Computed values

1. O vacancy close to the interface of polar 4H-SiC surfaces with nitrided SiO2, depth 4.3 Å in a-SiO2 from interface 2, C-face 4H-SiC(000-1)/nitrided SiO2, site bound to 2 Si: hybrid DFT (HSE06) (remark: one site in one model; one charge is only metastable; this method missed its lab check) thermodynamic transition level ε(+1/0) relative to the 4H-SiC valence band maximum -0.58 eV, (+1/0) level below EC of 4H-SiC 3.71 eV, (+1/0) charge transition level above the VBM of amorphous SiO2 1.73 eV, depth of the (+1/0) defect level below the conduction band edge of amorphous SiO2 5.74 eV